First-principles data

With r2SCAN+rVV10//rev-vdW-DF2, we obtain for N2H4 on EtCp-precovered Ru(0001) (1.3 EtCp/nm²) (lateral cell area: 1.59 nm²) (remark: the same calculation in rev-vdW-DF2 missed its lab check on clean surfaces) an adsorption energy (negative if bound) of -1.62 eV.
Calculations on polar orthorhombic (Pca21) ZrO2 with Bi on 12.5% of the cation sites and compensating vacancies on 3.12% of the O sites (unstressed, one Zr28Bi4O62 SQS, uniform polarization inversion, SA-type oxygen displacement across the cation planes, Pbcm structure on the path) with r²SCAN (remark: the same calculation in r2SCAN+rVV10 missed its lab check; real films switch at far lower fields) yield an intrinsic coercive field from the path's steepest slope (forward) of 15.4 MV/cm and an intrinsic coercive field from the path's steepest slope (backward) of 13.3 MV/cm.
Calculations on the aqueous equilibrium [VOF(OH)2] + HF + H2O ⇌ [VOF2(OH)(H2O)2] with PBE0-D3(BJ)/SMD//B3LYP-D4 with 12 explicit outer waters (remark: not checked against measurements, and ωB97M-V/SMD's mean absolute error on binding constants is 1.8 log units; a species often fell apart among outer waters; a species may have a lower form) yield a log10 of the equilibrium constant at 25 °C of -3.5.
With PBEsol on r2SCAN geometries, we obtain for ruthenium on a nickel site at an antiphase domain boundary lying on (110) in NiAl (Pm-3m, no. 221) (R = 1/2[1-11], after in-plane sliding away from the ideal structure) (remark: not checked against measurements) a segregation energy (on the site nearest the fault plane, negative if bound) of 0.162 eV and a segregation energy (on the lowest site near the fault, negative if bound) of -0.047 eV.
Calculations on an O vacancy in a stack of orthorhombic Hf0.5Zr0.5O2 between W(001) electrodes (4.0 Å from the electrode's outer plane at interface 2, in the orthorhombic Hf0.5Zr0.5O2, at a site bonded to 1 Hf + 2 Zr, 7.5×10¹³ per cm²) with r²SCAN (remark: one site in one model; not checked against measurements) yield a formation energy at the electrode's Fermi level (against O2 molecules) of 6.18 eV, a scavenging energy to move this site's O into the electrode (negative if favourable) (between the electrode's inner atoms) of 5.79 eV and an energy to move this site's O to the nearer interface (negative if favourable) of 1.19 eV.
With harmonic transition-state theory on rev-vdW-DF2, we obtain for H-H bond scission in adsorbed H2 to give 2 H* on Mo(110) precovered by 10.7 H nm⁻² (lateral cell area: 1.12 nm²) (remark: this method missed its lab check on clean surfaces' barriers) a log10 of the backward rate constant in s⁻¹ (300 °C, per site at unit coverages) of 4.2 and a log10 of the reaction probability per collision from the gas (300 °C, if the layer doesn't block it) of -0.4.
With rev-vdW-DF2, we obtain for Cu substituting for Al at the coincidence interface of Al-terminated θ-CuAl2(001) with two sheets of graphene (1.08 nm² of interface per antisite defect, lattices rotated 15° and matched at 3:20 surface cells, imposed graphene strains 3.5% and -0.4%) (remark: not checked against measurements; an idealized interface, with no sites tried inside the graphene) a segregation energy from a substitutional site in bulk CuAl2 (negative if bound) (most stable site) of -0.15 eV.
With r2SCAN-D4//ωB97X-D3(BJ), we obtain for the dissociation of HfF2Cl into HfFCl and F in the gas phase (remark: not checked against measurements) a bond dissociation energy at 0 K of 7.02 eV.
With DD-PBE0 on HSE06 geometries, we obtain for the (Ge(Si)–O(i)) defect complex in alpha-quartz SiO2 (P3_221, no. 154) (charge +1, spin 1/2, about C1 symmetry, nucleus: O with 1 O at 1.31 Å and 1 Si at 1.76 Å, part of the defect, 1.31 Å from the atom with the most spin) an isotropic ¹⁷O hyperfine coupling a of -61.2 MHz, an axial ¹⁷O hyperfine coupling b (A∥ = a + 2b) of -83.6 MHz, a quadrupole coupling eQVzz/h of ¹⁷O of -13.6 MHz and a net spin on the atom (in its Voronoi cell) of 0.450 electrons.
With DD-PBE0 on r2SCAN+rVV10 geometries, we obtain for rutile TiO2 with 1 Al for Ti and 1 interstitial H in 8 formula units (lowest arrangement found, stress-free, space group P1) (remark: not checked against measurements) a calculated band gap of 3.49 eV.
With r2SCAN on r2SCAN+rVV10 geometries, we obtain for a free-standing θ-Al2O3(001) slab (C2/m) with 6 cation layers (+2% biaxially strained bare slab, indexed to a 11.8 × 2.9 × 5.6 Å cell) (remark: not checked against measurements) a surface energy (mean of both faces, relative to the equally strained crystal) of 1.84 J/m², an energy relative to the bulk α (corundum, R-3c) phase without strain of 416.0 meV per cation, an energy of the equally strained crystal that it was cut from relative to the bulk α (corundum, R-3c) phase without strain of 74.9 meV per cation and a magnitude of the difference between its faces' vacuum levels of 0.00 eV.
With DD-PBE0 on HSE06 geometries, we obtain for the Cu(i) defect in monoclinic HfO2 (charge +2, spin 1/2, about Ci symmetry, nucleus: Cu with 4 O at 1.90 to 1.91 Å and 2 Hf at 2.55 Å, part of the defect and with the most spin) a net spin on the atom (in its Voronoi cell) of 0.624 electrons.
Calculations on a near-interface interstitial H atom in the Al2O3-on-GaN(0001) stack (0.6 Å into the amorphous Al2O3 from interface 1, the Ga face, (0001), of GaN against Al2O3, bonded to 1 O at charge +1, bonded to 1 Al at charge -1, Fermi level at the VBM of GaN, against H2 molecules) with HISS (remark: one site in one model; its depth differs with its charge; not checked against measurements) yield a formation energy (charge +1) of -2.62 eV and a formation energy (charge -1) of 4.25 eV.
Calculations on an O atom (neighbours Ga at 1.85 Å (which has 4 O), Zn at 2.07 Å (5 O), In at 2.09 Å (5 O); 2.71 Å from the defect) at an O vacancy (charge +1; the missing O was bonded to 2 In, 1 Ga and 1 Zn; nearest metals In at 2.1 Å, Zn at 2.2 Å, In at 2.4 Å, Ga at 3.0 Å and Zn at 3.1 Å) in non-crystalline In–Ga–Zn oxide with [In]:[Ga]:[Zn] = 1:3:2 with r²SCAN (remark: a learned potential made the glass; this form is never the stable one in HSE06) yield a net s spin on the atom (in its PAW sphere) of 0.009 electrons and a net p spin on the atom (in its PAW sphere) of 0.044 electrons.
Calculations on the reaction Ni(CO)3(N2)(g) + e⁻ → Ni(CO)2(N2)⁺(g) + CO(g) + 2e⁻ with r2SCAN-D4//ωB97X-D3(BJ) (remark: not checked against measurements; the double hybrid and the other functionals disagree) yield a thermochemical threshold energy at 0 K of 9.75 eV.
With ωB97M-V//ωB97X-D3(BJ), we obtain for gaseous C7H5N2 (SMILES N#Cc1ccc([NH])cc1) (remark: not checked against measurements) an adiabatic ionization energy of 8.54 eV.
Calculations on an O atom (neighbours Ga at 1.81 Å (which has 4 O), In at 2.06 Å (5 O), In at 2.14 Å (5 O); 2.72 Å from the defect) at interstitial H (charge -1; as H on metal; nearest metals In at 1.8 Å, In at 2.0 Å, Ga at 3.0 Å, Ga at 3.0 Å and In at 3.1 Å) in a-InGaZnO4 with r²SCAN (remark: such values missed their lab check; a learned potential made the glass; usually not the lowest form at this charge; includes a lasting rearrangement of the glass) yield a quadrupole coupling C_Q of ¹⁷O of 6.10 MHz and a field-gradient asymmetry η of 0.48.
Calculations on the reaction CH3CH* → CH3C* + H* on Si-terminated tetragonal WSi2(112) with harmonic transition-state theory on optB88-vdW//rev-vdW-DF2 (remark: the same calculation in rev-vdW-DF2 missed its lab check on barriers) yield a log10 of the backward rate constant in s⁻¹ (300 °C, per site at unit coverages) of 3.3.
With LC-ωPBE-D3(BJ)/SMD//B3LYP-D4, we obtain for the reaction HCl + GaCl2(SbH2)(H2O) → GaCl3(H2O) + SbH3 in aqueous solution (1 mol dm⁻³ in pure water, undissociated forms, no explicit solvent) (remark: checked against only a few measurements) a Gibbs energy of reaction at 25 °C of -50.4 kJ/mol.
Calculations on single-atom Bi on a suspended graphene sheet with a 4N-substituted divacancy rim (relaxed adsorption geometry) with r2SCAN+rVV10 yield a Bader charge of Bi of 1.69 e, a Hirshfeld moment of Bi of 0.00 μB, a net spin moment of 0 μB and a shortest Bi-N distance of 2.23 Å.
Calculations on an O atom (of a hydroxyl; neighbours In at 2.18 Å (which has 6 O), In at 2.19 Å (6 O); H at 0.981 Å; 0.98 Å from the defect) at interstitial H (charge +1; as a hydroxyl; nearest metals In at 2.7 Å, In at 2.7 Å, In at 2.7 Å, Ga at 3.0 Å and In at 3.3 Å) in non-crystalline In-Ga oxide of metal composition In:Ga = 1:1 with r²SCAN (remark: such values missed their lab check; a learned potential made the glass) yield a quadrupole coupling C_Q of ¹⁷O of -4.97 MHz and a field-gradient asymmetry η of 0.68.
With ωB97X-D3(BJ), we obtain for the gas-phase adduct of AlF3 with SiHCl3 preceding the silylation step that forms Al(SiCl3)F2 and HF (S = 0) a Al-F distance (bond that the reaction breaks) of 1.66 Å, a Al-F Mayer bond order (bond that the reaction breaks) of 1.02, a H-Si distance (bond that the reaction breaks) of 1.46 Å, a H-Si Mayer bond order (bond that the reaction breaks) of 0.95, a Al-Si distance (bond that the reaction forms) of 3.42 Å and a Al-Si Mayer bond order (bond that the reaction forms) of 0.00.
With RPBE, we obtain for Ag_5 cluster adsorbed on Ti(0001) (most stable cluster geometry obtained, surface reaction not included) (remark: the same calculation in r2SCAN+rVV10 missed its lab check; a larger cell may hold a lower, longer shape; the slab's magnetism may be an artefact) an energy to detach one atom as an isolated adatom of 0.10 eV.
With harmonic transition-state theory on r2SCAN+rVV10//rev-vdW-DF2, we obtain for the HCOOH* fragmentation step giving HCO* + OH* on an Rh(211) slab (remark: the same calculation in rev-vdW-DF2 missed its lab check on barriers; the slab's lower magnetic state isn't used) a log10 of the forward rate constant in s⁻¹ (200 °C) of 5.7, a log10 of the forward rate constant in s⁻¹ (300 °C) of 6.8, a log10 of the forward rate constant in s⁻¹ (400 °C) of 7.5, a log10 of the backward rate constant in s⁻¹ (300 °C, per site at unit coverages) of 0.1 and a log10 of the reaction probability per collision from the gas (300 °C) of -0.1.
Calculations on the reaction OMe* + H* → MeOH (ligand's removal by adsorbed hydrogen; following MeOH → OMe* + H*) on adsorbate-free Ir(111) (lateral cell area of 1.02 nm²) with r2SCAN+rVV10 yield a zero-point correction to the activation barrier (from the start of the path) of -0.05 eV and a zero-point correction to the reaction energy (to the separated products) of 0.14 eV.
Calculations on the reaction C4H9S* + H2 → BuSH + H* at a full inhibitor layer of butanethiol (bound by BuSH + OH* → C4H9S* + H2O; 5.6 per nm²) on Cu2O(100) with bridging OH at an areal density of 5.6/nm², standing in for copper's native oxide (slab cell with a surface area of 1.43 nm²) with r2SCAN+rVV10 (remark: this method missed its lab check on layers' densities and losses; a higher saddle may lie on the way) yield a transition-state energy (relative to the separated reactants) of 1.68 eV and a largest barrier from a minimum on the path itself of 1.25 eV.
With r²SCAN, we obtain for Mo at the Rh/SiO2 coincidence phase boundary, (111) plane of Rh against the O-terminated (0001) plane of α-quartz SiO2 (substitutional solute on the Rh sublattice at 0.4 Å from the interfacial plane, 0.81 nm² per solute, 13:4 supercell matching, rotation 13.9°, in-plane strain in SiO2 of -1.5% and -1.5%) (remark: not checked against measurements; an idealized interface, with no sites tried inside the SiO2) a segregation energy from a substitutional site in bulk Rh (negative if bound) of -0.25 eV.
Calculations on the Pt(Zr) defect in ZrO2 (Pca2_1, no. 29) with HSE (remark: a further charge may be stable) yield a lowest stable charge of -4 e.
Calculations on the Mg(C) defect in diamond (C) (charge +1, spin 3/2, about Td symmetry, nucleus: Mg with 12 C at 1.87 to 2.56 Å, part of the defect, 1.87 Å from the atom with the most spin) with DD-PBE0 on HSE06 geometries yield a quadrupole coupling eQVzz/h of ²⁵Mg of 0.00 MHz and a net spin on the atom (in its Voronoi cell) of 0.191 electrons.
With r2SCAN+rVV10, we obtain for a freestanding (101)-oriented Hf0.5Zr0.5O2 thin film 8 cation layers thick, cut from the ferroelectric orthorhombic Pca2_1 phase (1×2 slab, polar along c, layer-by-layer Hf/Zr ordering, each 74 Å² cell carrying 3 added F⁻ on its positive face and 3 F in place of O on its negative face) (remark: not checked against measurements) a mean cation Bader charge in cation layer 7 (counted from the polarization's positive face) of 2.67 e and a mean cation Bader charge in cation layer 8 (counted from the polarization's positive face) of 2.62 e.
Calculations on the aqueous reaction H2O + H16GeSi9 (SMILES [SiH2]1[SiH]2[SiH2][SiH]3[SiH2][SiH]1[SiH2][GeH]([SiH2]2)[SiH2]3) → H18GeOSi9 (SMILES [OH][GeH]1[SiH2][SiH]2[SiH2][SiH]([SiH3])[SiH2][SiH]([SiH2]2)[SiH2]1) (1 mol dm⁻³ in pure water, undissociated forms, no explicit solvent) with LC-ωPBE-D3(BJ)/SMD//B3LYP-D4 (remark: checked against only a few measurements) yield a Gibbs energy of reaction at 25 °C of 52.6 kJ/mol.
Calculations on polar orthorhombic (Pca21) Hf0.5Zr0.5O2 with Y on 6.25% of the cation sites and compensating vacancies on 1.56% of the O sites (epitaxially strained to the (111) plane of the polar phase at +2% biaxial strain, in its own lowest-energy orientation, single Hf15Zr15Y2O63 SQS) with r2SCAN+rVV10 (remark: not checked against measurements) yield a shortest edge of the pseudocubic cell of 5.099 Å, a middle edge of the pseudocubic cell of 5.125 Å and a longest edge of the pseudocubic cell of 5.302 Å.